Computed values

gas-phase dissociative electron attachment e⁻ + MeCN → CH2CN⁻ + H, parent molecule: acetonitrile by B2GP-PLYP-D3(BJ)//ωB97X-D3(BJ) (remark: not checked against measurements) → thermodynamic energy threshold E_thr at 0 K 2.52 eV